DFT results

crystal & symmetry & system & method & remark & result & observed \\
\hline
hexagonal NbMo₂ReS₈ & P6̄m2 & -1.6% biaxial strain in the (0001) plane & PBE+D3(BJ) & doubtful & largest local magnetic moment (spin contribution) 0.387 μ_B & - \\
PtAgCuAl & Pmmm, No. 47 & external pressure of 9 GPa & PBEsol & - & first-shell Cu bond distance (max.) 2.775 Å; volume change -4.633 % & - \\
hcp Ni & P63/mmc & +3% biaxial strain in the (0001) plane & rSCAN & - & net spin moment 0.67 μ_B/atom & unstrained Ni (Fm-3m): saturation moment per atom 0.604 μB (extrapolated to 0 K) \\
Sc$_{3}$YB$_{2}$N$_{6}$ & Cm, No. 8 & biaxially strained by -3% in the (100) plane, cell otherwise fixed & r2SCAN+rVV10 & - & calculated energy gap 2.25 eV & - \\
Re2MoS5Se & - & sheet & PET-MAD-S 1.6 (machine-learned potential) & - & formation energy -0.57 eV per atom & - \\
GeSi$_{3}$O$_{8}$ & C2, No. 5 & uniaxial strain ∥ [010]: -1.5% & PBEsol & - & volume 14.6 Å^3/atom & - \\
SrAl$_{2}$SnO$_{6}$ & R32, No. 155 & - & r2SCAN & - & volume 10.4 Å^3/atom & - \\
In$_{2}$Ga$_{2}$SbBi$_{3}$ & Pm, No. 6 & - & MACE-MPA-0 (machine-learned potential) & - & volume 29.8 Å^3/atom & - \\
Ni$_{6}$TlAlN$_{2}$ & P4/mmm, No. 123 & (001) in-plane biaxial strain of +2.25% & PBE & - & electronic density of states near the Fermi level (within about 0.2 eV) 0.665 states/eV per atom; energy difference ΔE with respect to the unstrained lattice 8.959 meV/atom; half-trace of the in-plane stress tensor (compression negative) 5.456 GPa & - \\
MnCdTe$_{2}$ & R3m, No. 160 & external pressure of 0.5 GPa & PET-OMat-S (machine-learned potential) & not the ground state & volume 33.7 Å^3/atom & - \\
Ba$_{2}$Bi$_{2}$Se$_{5}$ & P$\bar{3}$m1, No. 164 & - & LDA (VWN) & - & calculated energy gap 0.41 eV & - \\
Bi4S3Te3 & Immm & - & MACE-MPA-0 (machine-learned potential) & - & frequency of the lowest Γ-point optical mode (negative values denote imaginary frequencies) -123.7 cm⁻¹ & - \\